First-principles data

Calculations on ZnCd2Al3Bi3Te3 (space group Cm) with r2SCAN+D3(BJ)-ATM yield a formation energy of -0.25 eV per atom. Calculations on NbBSe (space group R-3m) with optB86b-vdW yield a formation energy of -0.87 eV per atom. Calculations on HfSeH2 (space group R-3m) with r2SCAN+D3(BJ) yield a formation energy of -0.87 eV per atom. Calculations on Sr3Ag2Zn2P4 (space group P-3m1) with DFT-PBEsol yield a formation energy of -0.73 eV per atom. Calculations on ZrHgS2 (space group R-3m) with DFT (LDA) (remark: doubtful: it includes the strain energy of another functional's geometry) yield a formation energy of -1.17 eV per atom. With MS2, we obtain for LaPdCuZn (space group R3m) (remark: doubtful: it includes the strain energy of another functional's geometry) a formation energy of -0.45 eV per atom. With DFT-HSE06, we obtain for InGa2AlAsSb3 (space group Cm) a formation energy of -0.30 eV per atom. With PET-OMAD-S (machine-learned potential), we obtain for Cd3Hg2ZnS6 (space group P3m1) a formation energy of -0.50 eV per atom. With RPA@r2SCAN, we obtain for TiNbCr4 (space group F-43m) a formation energy of -0.10 eV per atom. With SevenNet-0 (machine-learned potential), we obtain for ordered Sr2.5Ca1.5RuN4 (space group P1) a formation energy of -0.56 eV per atom. With DFT-r2SCAN, we obtain for Pb2ZnO2BrCl (space group Cm) (remark: doubtful: it includes the strain energy of another functional's geometry) a formation energy of -1.40 eV per atom. With rev-vdW-DF2, we obtain for BN (space group P63/mmc) (started as NiAs type) a formation energy of 0.41 eV per atom. In the lab, BN (phase not stated) shows a formation enthalpy of -252.4 kJ/mol (298 K). Calculations on Zr6AlGa2N3 (space group C2/m) with DFT-PBEsol yield a formation energy of -1.21 eV per atom. With RPA@r2SCAN, we obtain for ScTaO4 (space group Cmmm) a formation energy of -3.39 eV per atom. With DFT-PBEsol, we obtain for SrRuNiSi2 (space group I-4m2) a formation energy of -0.65 eV per atom. With DFT-r2SCAN, we obtain for ordered Cd0.5Zn0.5S0.5Se0.5 (space group Pmn2_1) a formation energy of -0.84 eV per atom.